Relaxed structures from a DFT study of a neutral Te atom on Si's site in H-covered Si(001)-2×1, strained by +1.5% in its plane

They can include metastable forms and reference structures, such as a clean host or a free molecule. Learned potentials proposed many of the starting structures, and made any amorphous part.

A slab (H48Si223Te), relaxed in r2SCAN+rVV10 with the first 64 atoms held:
272
Lattice="15.6054 0 0 0 15.6054 0 0 0 32.5" pbc="T T F"
H 1.144 1.951 6
H 2.758 1.951 6
H 5.045 1.951 6
H 6.659 1.951 6
H 8.946 1.951 6
H 10.56 1.951 6
H 12.848 1.951 6
H 14.462 1.951 6
H 1.144 5.852 6
H 2.758 5.852 6
H 5.045 5.852 6
H 6.659 5.852 6
H 8.946 5.852 6
H 10.56 5.852 6
H 12.848 5.852 6
H 14.462 5.852 6
H 1.144 9.753 6
H 2.758 9.753 6
H 5.045 9.753 6
H 6.659 9.753 6
H 8.946 9.753 6
H 10.56 9.753 6
H 12.848 9.753 6
H 14.462 9.753 6
H 1.144 13.655 6
H 2.758 13.655 6
H 5.045 13.655 6
H 6.659 13.655 6
H 8.946 13.655 6
H 10.56 13.655 6
H 12.848 13.655 6
H 14.462 13.655 6
Si 0 1.951 6.955
Si 3.901 1.951 6.955
Si 7.803 1.951 6.955
Si 11.704 1.951 6.955
Si 0 5.852 6.955
Si 3.901 5.852 6.955
Si 7.803 5.852 6.955
Si 11.704 5.852 6.955
Si 0 9.753 6.955
Si 3.901 9.753 6.955
Si 7.803 9.753 6.955
Si 11.704 9.753 6.955
Si 0 13.655 6.955
Si 3.901 13.655 6.955
Si 7.803 13.655 6.955
Si 11.704 13.655 6.955
Si 0 0 8.3
Si 3.901 0 8.3
Si 7.803 0 8.3
Si 11.704 0 8.3
Si 0 3.901 8.3
Si 3.901 3.901 8.3
Si 7.803 3.901 8.3
Si 11.704 3.901 8.3
Si 0 7.803 8.3
Si 3.901 7.803 8.3
Si 7.803 7.803 8.3
Si 11.704 7.803 8.3
Si 0 11.704 8.3
Si 3.901 11.704 8.3
Si 7.803 11.704 8.3
Si 11.704 11.704 8.3
Si 1.951 0 9.638
Si 5.852 0 9.646
Si 9.753 0 9.639
Si 13.654 0 9.646
Si 1.951 3.903 9.638
Si 5.852 3.902 9.646
Si 9.753 3.902 9.639
Si 13.655 3.902 9.646
Si 1.951 7.803 9.639
Si 5.852 7.803 9.646
Si 9.753 7.803 9.639
Si 13.654 7.803 9.646
Si 1.951 11.702 9.638
Si 5.852 11.704 9.646
Si 9.753 11.704 9.639
Si 13.655 11.703 9.646
Si 1.951 1.952 10.976
Si 5.852 1.952 10.991
Si 9.753 1.951 10.979
Si 13.654 1.952 10.991
Si 1.95 5.853 10.98
Si 5.852 5.852 10.992
Si 9.753 5.853 10.98
Si 13.655 5.852 10.992
Si 1.951 9.752 10.98
Si 5.852 9.753 10.992
Si 9.753 9.753 10.98
Si 13.655 9.753 10.992
Si 1.95 13.653 10.976
Si 5.853 13.653 10.991
Si 9.753 13.654 10.979
Si 13.654 13.653 10.991
Si 0.008 1.952 12.325
Si 3.893 1.952 12.325
Si 7.811 1.951 12.328
Si 11.696 1.951 12.328
Si 0.007 5.853 12.329
Si 3.894 5.853 12.329
Si 7.81 5.851 12.329
Si 11.696 5.852 12.329
Si 0.007 9.752 12.329
Si 3.894 9.752 12.329
Si 7.81 9.754 12.329
Si 11.696 9.754 12.329
Si 0.008 13.653 12.325
Si 3.893 13.653 12.325
Si 7.81 13.654 12.328
Si 11.696 13.654 12.328
Si 0.015 0 13.664
Si 3.887 0 13.664
Si 7.814 0 13.67
Si 11.693 0 13.67
Si 0.012 3.902 13.671
Si 3.89 3.903 13.671
Si 7.813 3.901 13.673
Si 11.694 3.902 13.673
Si 0.011 7.802 13.675
Si 3.891 7.803 13.675
Si 7.813 7.802 13.673
Si 11.694 7.803 13.673
Si 0.012 11.703 13.671
Si 3.89 11.703 13.671
Si 7.812 11.703 13.673
Si 11.694 11.704 13.673
Si 1.951 0 15.031
Si 5.847 0 14.978
Si 9.753 0 15.034
Si 13.66 0 14.978
Si 1.951 3.9 15.038
Si 5.85 3.896 14.988
Si 9.754 3.897 15.041
Si 13.656 3.896 14.988
Si 1.951 7.803 15.04
Si 5.854 7.803 14.995
Si 9.753 7.803 15.035
Si 13.653 7.802 14.995
Si 1.951 11.705 15.038
Si 5.85 11.71 14.988
Si 9.753 11.708 15.041
Si 13.656 11.709 14.988
Si 5.846 1.943 16.316
Si 13.66 1.943 16.315
Si 5.845 5.848 16.323
Si 13.662 5.848 16.323
Si 5.845 9.757 16.323
Si 13.662 9.757 16.323
Si 5.846 13.662 16.315
Si 13.661 13.662 16.316
Si 1.951 1.948 16.387
Si 9.753 1.946 16.392
Si 1.951 5.851 16.391
Si 9.754 5.854 16.387
Si 1.951 9.754 16.391
Si 9.753 9.751 16.387
Si 1.951 13.658 16.387
Si 9.753 13.659 16.392
Si 3.935 1.945 17.694
Si 7.758 1.933 17.687
Si 11.749 1.933 17.686
Si 15.571 1.945 17.695
Si 3.935 5.846 17.704
Si 7.771 5.815 17.693
Si 11.737 5.816 17.694
Si 15.572 5.845 17.703
Si 3.935 9.76 17.703
Si 7.77 9.789 17.694
Si 11.736 9.79 17.693
Si 15.571 9.759 17.704
Si 3.936 13.66 17.695
Si 7.758 13.672 17.686
Si 11.749 13.672 17.687
Si 15.572 13.66 17.694
Si 7.591 7.802 18.948
Si 11.915 7.803 18.948
Si 3.952 0 19.042
Si 7.752 0 19.041
Si 11.755 -0.001 19.041
Si 15.555 0 19.042
Si 3.948 3.892 19.038
Si 7.736 3.87 19.031
Si 11.771 3.871 19.031
Si 15.559 3.892 19.038
Si 3.94 7.803 19.037
Si 15.566 7.802 19.037
Si 3.948 11.713 19.038
Si 7.736 11.734 19.031
Si 11.77 11.735 19.031
Si 15.558 11.713 19.038
Si 9.754 3.773 20.216
Si 9.753 11.832 20.216
Si 1.951 0 20.275
Si 9.753 0 20.269
Si 1.951 3.894 20.276
Si 1.951 7.803 20.287
Si 1.95 11.711 20.276
Te 9.753 7.802 20.403
Si 5.853 -0.001 20.486
Si 13.653 0.001 20.486
Si 5.846 3.883 20.482
Si 13.661 3.883 20.483
Si 5.815 7.802 20.526
Si 13.692 7.803 20.526
Si 5.846 11.722 20.483
Si 13.661 11.723 20.482
Si 1.951 1.947 21.579
Si 9.754 1.908 21.57
Si 1.951 5.844 21.575
Si 1.951 9.761 21.575
Si 1.951 13.658 21.579
Si 9.753 13.697 21.571
Si 9.754 5.496 21.687
Si 9.753 10.107 21.685
Si 5.856 1.942 21.873
Si 13.651 1.942 21.873
Si 5.849 5.826 21.867
Si 13.658 5.827 21.868
Si 5.849 9.778 21.867
Si 13.658 9.779 21.867
Si 5.855 13.663 21.873
Si 13.651 13.664 21.873
Si 0.122 1.947 23.075
Si 3.78 1.947 23.074
Si 7.934 1.945 23.067
Si 11.573 1.945 23.067
Si 0.126 5.846 23.075
Si 3.775 5.846 23.075
Si 7.905 5.8 23.097
Si 11.602 5.8 23.099
Si 0.126 9.759 23.075
Si 3.776 9.759 23.075
Si 7.905 9.805 23.098
Si 11.601 9.805 23.096
Si 0.122 13.658 23.075
Si 3.779 13.658 23.075
Si 7.933 13.661 23.067
Si 11.573 13.66 23.068
Si 8.554 7.803 24.186
Si 10.952 7.803 24.186
Si 0.745 0 24.275
Si 3.157 0 24.275
Si 8.549 0 24.259
Si 10.957 0 24.259
Si 0.745 3.896 24.273
Si 3.157 3.896 24.273
Si 8.548 3.872 24.297
Si 10.958 3.872 24.297
Si 0.744 7.803 24.266
Si 3.158 7.803 24.266
Si 0.745 11.71 24.273
Si 3.156 11.71 24.273
Si 8.549 11.733 24.296
Si 10.958 11.733 24.296
H 8.046 7.802 25.59
H 11.46 7.804 25.59
H 0.227 0 25.676
H 3.674 0 25.676
H 8.028 0 25.659
H 11.478 0.001 25.659
H 8.013 3.836 25.693
H 11.493 3.834 25.693
H 0.227 3.902 25.674
H 3.675 3.901 25.674
H 0.23 7.802 25.668
H 3.671 7.803 25.668
H 0.226 11.704 25.674
H 3.674 11.704 25.674
H 8.014 11.769 25.692
H 11.493 11.767 25.692

A slab (H48Si223Te), relaxed in r2SCAN+rVV10 with the first 64 atoms held:
272
Lattice="15.6054 0 0 0 15.6054 0 0 0 32.5" pbc="T T F"
H 1.144 1.951 6
H 2.758 1.951 6
H 5.045 1.951 6
H 6.659 1.951 6
H 8.946 1.951 6
H 10.56 1.951 6
H 12.848 1.951 6
H 14.462 1.951 6
H 1.144 5.852 6
H 2.758 5.852 6
H 5.045 5.852 6
H 6.659 5.852 6
H 8.946 5.852 6
H 10.56 5.852 6
H 12.848 5.852 6
H 14.462 5.852 6
H 1.144 9.753 6
H 2.758 9.753 6
H 5.045 9.753 6
H 6.659 9.753 6
H 8.946 9.753 6
H 10.56 9.753 6
H 12.848 9.753 6
H 14.462 9.753 6
H 1.144 13.655 6
H 2.758 13.655 6
H 5.045 13.655 6
H 6.659 13.655 6
H 8.946 13.655 6
H 10.56 13.655 6
H 12.848 13.655 6
H 14.462 13.655 6
Si 0 1.951 6.955
Si 3.901 1.951 6.955
Si 7.803 1.951 6.955
Si 11.704 1.951 6.955
Si 0 5.852 6.955
Si 3.901 5.852 6.955
Si 7.803 5.852 6.955
Si 11.704 5.852 6.955
Si 0 9.753 6.955
Si 3.901 9.753 6.955
Si 7.803 9.753 6.955
Si 11.704 9.753 6.955
Si 0 13.655 6.955
Si 3.901 13.655 6.955
Si 7.803 13.655 6.955
Si 11.704 13.655 6.955
Si 0 0 8.3
Si 3.901 0 8.3
Si 7.803 0 8.3
Si 11.704 0 8.3
Si 0 3.901 8.3
Si 3.901 3.901 8.3
Si 7.803 3.901 8.3
Si 11.704 3.901 8.3
Si 0 7.803 8.3
Si 3.901 7.803 8.3
Si 7.803 7.803 8.3
Si 11.704 7.803 8.3
Si 0 11.704 8.3
Si 3.901 11.704 8.3
Si 7.803 11.704 8.3
Si 11.704 11.704 8.3
Si 5.852 -0.001 9.647
Si 9.753 -0.001 9.64
Si 1.95 3.901 9.64
Si 5.852 3.9 9.647
Si 9.753 3.9 9.64
Si 13.655 3.901 9.646
Si 1.95 7.803 9.64
Si 5.852 7.804 9.647
Si 9.753 7.804 9.64
Si 13.655 7.804 9.646
Si 1.949 11.706 9.637
Si 5.852 11.705 9.646
Si 9.753 11.705 9.64
Si 13.657 11.708 9.642
Si 1.949 15.603 9.637
Si 13.657 15.602 9.642
Si 1.947 1.947 10.976
Si 5.851 1.949 10.992
Si 9.755 1.949 10.98
Si 13.662 1.944 10.983
Si 1.949 5.852 10.981
Si 5.85 5.852 10.991
Si 9.754 5.852 10.979
Si 13.654 5.852 10.992
Si 1.947 9.757 10.976
Si 5.85 9.755 10.992
Si 9.754 9.755 10.98
Si 13.661 9.76 10.984
Si 1.949 13.654 10.98
Si 5.851 13.655 10.993
Si 9.751 13.655 10.981
Si 13.654 13.655 10.992
Si 0.008 1.949 12.33
Si 3.887 1.94 12.322
Si 7.809 1.947 12.331
Si 11.708 1.935 12.316
Si 0.006 5.852 12.334
Si 3.894 5.853 12.331
Si 7.809 5.852 12.327
Si 11.695 5.852 12.331
Si 0.007 9.756 12.33
Si 3.887 9.765 12.323
Si 7.809 9.757 12.331
Si 11.707 9.769 12.316
Si 0.006 13.655 12.33
Si 3.892 13.655 12.33
Si 7.808 13.654 12.332
Si 11.695 13.655 12.33
Si 0.008 0 13.675
Si 7.81 0 13.677
Si 0.011 3.898 13.675
Si 3.877 3.894 13.661
Si 7.813 3.899 13.668
Si 11.708 3.888 13.653
Si 0.01 7.806 13.676
Si 3.877 7.811 13.662
Si 7.813 7.804 13.668
Si 11.708 7.817 13.652
Si 0.009 11.705 13.675
Si 3.885 11.709 13.674
Si 7.81 11.704 13.677
Si 11.693 11.708 13.672
Si 3.886 15.602 13.674
Si 11.694 15.601 13.672
Si 1.947 -0.002 15.044
Si 1.949 3.9 15.047
Si 5.84 3.867 14.97
Si 9.772 3.861 15.003
Si 13.654 3.897 14.996
Si 1.949 7.806 15.047
Si 5.84 7.837 14.97
Si 9.771 7.843 15.003
Si 13.654 7.807 14.996
Si 1.947 11.707 15.044
Si 5.846 11.711 14.995
Si 9.752 11.711 15.04
Si 13.652 11.706 14.995
Si 5.847 15.598 14.995
Si 9.753 15.599 15.039
Si 13.652 15.603 14.995
Si 5.599 5.851 16.182
Si 10.049 5.851 16.193
Si 5.84 1.939 16.329
Si 13.654 1.947 16.328
Si 13.676 5.852 16.322
Si 5.842 9.764 16.329
Si 13.653 9.757 16.328
Si 5.846 13.655 16.334
Si 13.651 13.655 16.33
Si 1.943 1.949 16.397
Si 9.752 1.941 16.393
Si 1.931 5.853 16.398
Si 1.943 9.757 16.398
Si 9.751 9.763 16.393
Si 1.947 13.655 16.399
Si 9.751 13.655 16.397
Si 3.927 1.946 17.71
Si 7.76 1.893 17.686
Si 11.738 1.946 17.704
Si 15.564 1.949 17.709
Si 3.877 5.853 17.741
Te 7.77 5.857 17.707
Si 11.804 5.852 17.725
Si 15.568 5.853 17.711
Si 3.928 9.759 17.71
Si 7.76 9.813 17.687
Si 11.737 9.758 17.704
Si 15.564 9.756 17.709
Si 3.931 13.655 17.71
Si 7.763 13.656 17.709
Si 11.736 13.655 17.705
Si 15.565 13.655 17.709
Si 15.549 0.001 19.054
Si 3.934 3.894 19.059
Si 11.757 3.897 19.05
Si 15.547 3.899 19.051
Si 3.934 7.812 19.061
Si 11.758 7.809 19.05
Si 15.547 7.806 19.052
Si 3.941 11.708 19.057
Si 7.744 11.723 19.061
Si 11.749 11.706 19.051
Si 15.549 11.705 19.054
Si 3.942 15.603 19.057
Si 7.745 15.589 19.061
Si 11.749 15.604 19.051
Si 7.734 3.645 19.221
Si 7.735 8.068 19.229
Si 1.942 0 20.293
Si 9.75 0 20.287
Si 1.935 3.898 20.294
Si 9.777 3.889 20.313
Si 1.934 7.809 20.296
Si 9.779 7.817 20.316
Si 1.941 11.705 20.292
Si 9.75 11.704 20.287
Si 5.839 0.001 20.504
Si 13.648 0.001 20.498
Si 5.803 3.885 20.542
Si 13.651 3.899 20.5
Si 5.801 7.824 20.544
Si 13.651 7.807 20.501
Si 5.839 11.705 20.504
Si 13.647 11.704 20.497
Si 1.942 1.947 21.601
Si 9.757 1.938 21.61
Si 1.938 5.853 21.592
Si 9.741 5.852 21.595
Si 1.942 9.759 21.602
Si 9.759 9.768 21.612
Si 1.937 13.655 21.596
Si 9.745 13.655 21.591
Si 5.83 1.935 21.914
Si 13.649 1.948 21.887
Si 5.837 5.854 21.901
Si 13.645 5.853 21.879
Si 5.829 9.772 21.916
Si 13.649 9.758 21.888
Si 5.835 13.656 21.891
Si 13.642 13.655 21.88
Si 3.755 1.94 23.115
Si 11.586 1.943 23.106
Si 0.113 1.95 23.093
Si 7.92 1.95 23.094
Si 0.11 5.854 23.088
Si 3.759 5.853 23.096
Si 7.916 5.854 23.095
Si 11.573 5.853 23.085
Si 0.113 9.757 23.094
Si 3.754 9.767 23.117
Si 7.92 9.757 23.094
Si 11.587 9.764 23.109
Si 0.104 13.657 23.088
Si 3.759 13.655 23.1
Si 7.916 13.655 23.089
Si 11.572 13.656 23.088
Si 0.728 3.904 24.289
Si 3.139 3.902 24.297
Si 8.542 3.901 24.29
Si 10.954 3.902 24.287
Si 0.727 7.803 24.289
Si 3.139 7.805 24.297
Si 8.542 7.805 24.29
Si 10.955 7.804 24.288
Si 0.717 11.711 24.296
Si 3.126 11.714 24.309
Si 8.542 11.708 24.292
Si 10.956 11.713 24.3
Si 0.717 15.602 24.293
Si 3.127 15.598 24.306
Si 8.542 15.604 24.291
Si 10.955 15.6 24.298
H 0.209 3.906 25.689
H 3.653 3.911 25.699
H 8.024 3.908 25.691
H 11.469 3.916 25.689
H 0.208 7.8 25.689
H 3.652 7.794 25.7
H 8.026 7.798 25.691
H 11.469 7.788 25.69
H 0.187 11.713 25.692
H 3.641 11.72 25.711
H 8.021 11.711 25.692
H 11.467 11.73 25.703
H 0.19 15.601 25.69
H 3.641 15.592 25.708
H 8.022 15.602 25.691
H 11.467 15.585 25.7

A slab (H48Si223Te), relaxed in r2SCAN+rVV10 with the first 64 atoms held:
272
Lattice="15.6054 0 0 0 15.6054 0 0 0 32.5" pbc="T T F"
H 1.144 1.951 6
H 2.758 1.951 6
H 5.045 1.951 6
H 6.659 1.951 6
H 8.946 1.951 6
H 10.56 1.951 6
H 12.848 1.951 6
H 14.462 1.951 6
H 1.144 5.852 6
H 2.758 5.852 6
H 5.045 5.852 6
H 6.659 5.852 6
H 8.946 5.852 6
H 10.56 5.852 6
H 12.848 5.852 6
H 14.462 5.852 6
H 1.144 9.753 6
H 2.758 9.753 6
H 5.045 9.753 6
H 6.659 9.753 6
H 8.946 9.753 6
H 10.56 9.753 6
H 12.848 9.753 6
H 14.462 9.753 6
H 1.144 13.655 6
H 2.758 13.655 6
H 5.045 13.655 6
H 6.659 13.655 6
H 8.946 13.655 6
H 10.56 13.655 6
H 12.848 13.655 6
H 14.462 13.655 6
Si 0 1.951 6.955
Si 3.901 1.951 6.955
Si 7.803 1.951 6.955
Si 11.704 1.951 6.955
Si 0 5.852 6.955
Si 3.901 5.852 6.955
Si 7.803 5.852 6.955
Si 11.704 5.852 6.955
Si 0 9.753 6.955
Si 3.901 9.753 6.955
Si 7.803 9.753 6.955
Si 11.704 9.753 6.955
Si 0 13.655 6.955
Si 3.901 13.655 6.955
Si 7.803 13.655 6.955
Si 11.704 13.655 6.955
Si 0 0 8.3
Si 3.901 0 8.3
Si 7.803 0 8.3
Si 11.704 0 8.3
Si 0 3.901 8.3
Si 3.901 3.901 8.3
Si 7.803 3.901 8.3
Si 11.704 3.901 8.3
Si 0 7.803 8.3
Si 3.901 7.803 8.3
Si 7.803 7.803 8.3
Si 11.704 7.803 8.3
Si 0 11.704 8.3
Si 3.901 11.704 8.3
Si 7.803 11.704 8.3
Si 11.704 11.704 8.3
Si 1.951 -0.001 9.64
Si 5.851 0.001 9.648
Si 9.755 -0.001 9.641
Si 13.655 0 9.647
Si 1.95 3.9 9.639
Si 5.848 3.889 9.639
Si 9.756 3.889 9.634
Si 13.656 3.9 9.646
Si 1.951 7.803 9.642
Si 5.852 7.803 9.642
Si 9.753 7.802 9.638
Si 13.655 7.802 9.65
Si 1.95 11.707 9.639
Si 5.848 11.718 9.638
Si 9.757 11.716 9.634
Si 13.656 11.704 9.647
Si 1.951 1.95 10.982
Si 5.852 1.948 11
Si 9.759 1.948 10.988
Si 13.658 1.95 10.995
Si 1.942 5.85 10.981
Si 5.815 5.842 10.97
Si 9.788 5.842 10.961
Si 13.662 5.85 10.995
Si 1.942 9.756 10.98
Si 5.813 9.765 10.968
Si 9.786 9.763 10.962
Si 13.662 9.754 10.995
Si 1.951 13.655 10.983
Si 5.851 13.658 11
Si 9.759 13.657 10.988
Si 13.658 13.655 10.995
Si 7.804 5.612 12.179
Si 7.8 9.995 12.177
Si 3.893 1.948 12.333
Si 7.813 1.933 12.332
Si 11.704 1.948 12.335
Si 0.009 1.951 12.333
Si 3.879 5.845 12.333
Si 11.709 5.848 12.335
Si 0.009 5.851 12.337
Si 0.008 9.754 12.337
Si 3.88 9.76 12.332
Si 11.71 9.757 12.336
Si 0.01 13.654 12.333
Si 3.892 13.658 12.334
Si 7.813 13.672 12.332
Si 11.702 13.657 12.335
Si 0.014 0 13.678
Si 3.892 0 13.681
Si 7.818 0 13.687
Si 11.699 0 13.681
Si 7.817 3.847 13.704
Si 0.013 3.9 13.678
Si 3.888 3.896 13.68
Si 11.701 3.898 13.682
Si 0.018 7.802 13.68
Si 3.83 7.803 13.655
Te 7.836 7.803 13.707
Si 11.764 7.802 13.663
Si 0.014 11.705 13.678
Si 3.888 11.709 13.68
Si 11.702 11.708 13.682
Si 7.817 11.758 13.704
Si 1.953 -0.001 15.047
Si 5.852 0 15.001
Si 9.763 -0.001 15.05
Si 13.66 0 15.002
Si 1.95 3.899 15.049
Si 5.849 3.891 15.003
Si 13.663 3.898 15.003
Si 13.683 7.802 15.007
Si 1.95 11.708 15.048
Si 5.85 11.713 15.004
Si 13.663 11.706 15.003
Si 9.763 3.892 15.054
Si 1.937 7.803 15.054
Si 9.764 11.713 15.053
Si 5.594 7.804 15.161
Si 10.081 7.799 15.265
Si 5.855 1.944 16.339
Si 13.661 1.948 16.336
Si 13.661 5.848 16.335
Si 13.661 9.756 16.335
Si 5.854 13.66 16.34
Si 13.661 13.656 16.336
Si 1.954 1.948 16.402
Si 9.763 1.944 16.407
Si 1.955 5.848 16.402
Si 5.845 5.816 16.365
Si 9.783 5.808 16.448
Si 1.955 9.758 16.402
Si 5.844 9.79 16.367
Si 9.782 9.793 16.446
Si 1.954 13.657 16.402
Si 9.762 13.661 16.406
Si 3.939 1.947 17.716
Si 11.751 1.945 17.718
Si 15.574 1.95 17.715
Si 7.774 1.95 17.711
Si 3.93 5.842 17.731
Si 7.775 5.848 17.72
Si 11.765 5.837 17.738
Si 15.576 5.847 17.714
Si 3.929 9.763 17.731
Si 7.774 9.756 17.72
Si 11.765 9.767 17.738
Si 15.575 9.758 17.714
Si 3.938 13.659 17.716
Si 7.773 13.654 17.711
Si 11.75 13.658 17.718
Si 15.575 13.655 17.715
Si 3.956 0 19.06
Si 7.76 -0.001 19.056
Si 11.762 0 19.061
Si 15.562 0 19.06
Si 3.95 3.888 19.07
Si 7.762 3.897 19.058
Si 11.778 3.884 19.076
Si 15.562 3.898 19.061
Si 3.958 7.803 19.058
Si 7.761 7.802 19.059
Si 11.762 7.802 19.058
Si 15.561 7.802 19.055
Si 3.949 11.717 19.07
Si 7.761 11.707 19.058
Si 11.776 11.72 19.076
Si 15.562 11.707 19.061
Si 1.955 -0.001 20.299
Si 9.76 -0.001 20.294
Si 1.952 3.894 20.305
Si 9.765 3.898 20.295
Si 1.956 7.802 20.294
Si 9.763 7.802 20.294
Si 1.952 11.71 20.305
Si 9.764 11.707 20.295
Si 5.859 0 20.503
Si 13.664 0 20.511
Si 5.86 3.898 20.505
Si 13.672 3.891 20.521
Si 5.859 7.803 20.504
Si 13.662 7.802 20.507
Si 5.859 11.706 20.505
Si 13.671 11.713 20.52
Si 1.954 1.945 21.608
Si 9.761 1.948 21.599
Si 9.761 5.85 21.594
Si 1.957 5.851 21.598
Si 1.957 9.753 21.598
Si 9.761 9.754 21.594
Si 1.954 13.659 21.608
Si 9.76 13.656 21.598
Si 5.861 1.948 21.889
Si 13.668 1.945 21.904
Si 5.86 5.85 21.887
Si 13.664 5.851 21.892
Si 5.86 9.754 21.886
Si 13.664 9.754 21.892
Si 5.86 13.656 21.889
Si 13.668 13.66 21.903
Si 0.133 1.944 23.113
Si 3.788 1.949 23.097
Si 7.934 1.949 23.095
Si 11.588 1.948 23.098
Si 0.132 5.852 23.098
Si 3.787 5.852 23.092
Si 7.934 5.851 23.091
Si 11.588 5.851 23.093
Si 0.132 9.752 23.099
Si 3.787 9.753 23.092
Si 7.933 9.754 23.092
Si 11.588 9.753 23.093
Si 0.133 13.66 23.112
Si 3.788 13.655 23.097
Si 7.933 13.656 23.095
Si 11.588 13.656 23.097
Si 0.763 -0.001 24.314
Si 3.175 -0.001 24.3
Si 8.553 -0.001 24.296
Si 10.965 -0.001 24.297
Si 0.756 3.902 24.298
Si 3.168 3.902 24.292
Si 8.554 3.901 24.291
Si 10.966 3.901 24.292
Si 0.756 7.802 24.296
Si 3.168 7.802 24.291
Si 8.554 7.802 24.288
Si 10.966 7.802 24.29
Si 0.756 11.702 24.298
Si 3.168 11.703 24.292
Si 8.553 11.704 24.291
Si 10.966 11.703 24.292
H 3.702 0 25.698
H 8.035 0 25.696
H 11.482 -0.001 25.698
H 0.244 3.908 25.701
H 3.687 3.905 25.693
H 8.036 3.903 25.692
H 11.481 3.904 25.694
H 0.242 7.802 25.698
H 3.688 7.802 25.691
H 8.036 7.802 25.689
H 11.482 7.802 25.691
H 0.244 11.696 25.701
H 3.687 11.7 25.693
H 8.036 11.702 25.692
H 11.481 11.701 25.693
H 0.252 15.603 25.717
